Calculated properties

freestanding ZrO2 membrane with (100) faces and 6 cation layers, derived from the polar oIII polymorph (Pca2_1), polar axis c, 1×2 cell, bare, doped with 2 N for O and 1 O vacancy per 51 Å² cell, dopants in the second cation layer | PBEsol on r²SCAN+rVV10 geometries (remark: the same calculation in r2SCAN+rVV10 missed its lab check; the doped film is only metastable; the doped film is only metastable with the dopants in the middle) | E_seg relative to the film center (negative favors segregation): -0.234 eV per N
slab model of the monoclinic HfO2 (-111) surface (P21/c, free-standing, 6 cation layers), bare, doped with 1 N for O and 1 F for O per 44 Å² cell, dopants in the outermost cation layer | one-shot HSE06 on r²SCAN+rVV10 orbitals and geometries (remark: the same calculation in r2SCAN+rVV10 missed its lab check) | E_seg relative to the film center (negative favors segregation): -0.809 eV per N
unsupported (101) nanosheet comprising 6 cationic layers of t-Hf0.5Zr0.5O2 (P42/nmc), indexed on a 3.6 × 3.6 × 5.2 Å cell, Hf and Zr in alternate planes, bare, doped with 2 N for O and 1 O vacancy per 45 Å² cell, dopants in the outermost cation layer | r²SCAN on r²SCAN+rVV10 geometries (remark: the same calculation in r2SCAN+rVV10 missed its lab check; the doped film is only metastable; the doped film is only metastable with the dopants in the middle) | E_seg relative to the film center (negative favors segregation): -0.351 eV per N